formula; space group; method; result; expt.
AgZnGaTe3; C2221; r²SCAN+rVV10; "calculated density 5.87 g/cm^3; energy relative to the most stable decomposition products 8 meV per atom; cohesive energy 2.92 eV/atom"; -
TiNiP2; P63/mmc; r2SCAN; "calculated density 5.09 g/cm^3; energy relative to the most stable decomposition products 111 meV per atom; cohesive energy 4.83 eV/atom; DOS at the Fermi level 0.53 per eV per atom"; -
Cs2AgCd; Cmcm; r2SCAN; "calculated density 3.70 g/cm^3; energy relative to the most stable decomposition products 75 meV per atom; cohesive energy 1.29 eV/atom; DOS at the Fermi level 0.65 per eV per atom"; -
Pt3Se2; R32; r2SCAN; "calculated density 13.11 g/cm^3; energy relative to the most stable decomposition products 242 meV per atom; cohesive energy 4.51 eV/atom; DOS at the Fermi level 0.42 per eV per atom"; -
Rb2HfO3; Pnma; r2SCAN; "calculated density 5.69 g/cm^3; energy relative to the most stable decomposition products -50 meV per atom; cohesive energy 5.43 eV/atom"; -
ScCrOSe2; Pnma; r2SCAN; "calculated density 5.18 g/cm^3; energy relative to the most stable decomposition products 128 meV per atom; cohesive energy 4.98 eV/atom"; -
Sr2LaFe2O7; I4/mmm; r²SCAN+U; "calculated density 5.85 g/cm^3; energy relative to the most stable decomposition products 7 meV per atom; DOS at the Fermi level 0.08 per eV per atom"; -
Pt7Cu5; C2/m; r²SCAN+rVV10; "calculated density 16.95 g/cm^3; energy relative to the most stable decomposition products 15 meV per atom; cohesive energy 5.44 eV/atom; DOS at the Fermi level 0.67 per eV per atom"; -
hexagonal YPdAl; P-62m; r2SCAN; "calculated density 6.20 g/cm^3; energy relative to the most stable decomposition products 15 meV per atom; cohesive energy 4.84 eV/atom; DOS at the Fermi level 0.67 per eV per atom"; -
AlSiSe; R-3m; r²SCAN+D4; "calculated density 3.16 g/cm^3; energy relative to the most stable decomposition products -21 meV per atom"; -
Pt2ZnGa; P4/mmm; r²SCAN+rVV10; "calculated density 15.30 g/cm^3; energy relative to the most stable decomposition products 44 meV per atom; cohesive energy 4.86 eV/atom; DOS at the Fermi level 0.20 per eV per atom"; -
Y4ZnS3; I4/mmm; r2SCAN; "calculated density 4.86 g/cm^3; energy relative to the most stable decomposition products 11 meV per atom; cohesive energy 5.15 eV/atom; DOS at the Fermi level 0.31 per eV per atom"; -
Mn2FeSn3; Cmmm; r2SCAN; "calculated density 7.47 g/cm^3; energy relative to the most stable decomposition products 18 meV per atom; cohesive energy 3.50 eV/atom; DOS at the Fermi level 0.38 per eV per atom"; -
La5Si3O; I4/mcm; r2SCAN; "calculated density 5.62 g/cm^3; energy relative to the most stable decomposition products 18 meV per atom; cohesive energy 5.32 eV/atom; DOS at the Fermi level 0.68 per eV per atom"; -
Ba2HfO4; I4/mmm; r2SCAN; "calculated density 7.34 g/cm^3; energy relative to the most stable decomposition products -10 meV per atom; cohesive energy 6.54 eV/atom"; -
hexagonal LiZnSb; P63mc; r2SCAN; "calculated density 5.31 g/cm^3; energy relative to the most stable decomposition products -45 meV per atom; cohesive energy 2.32 eV/atom"; density 5.222 g/cm³ (GaGeLi type)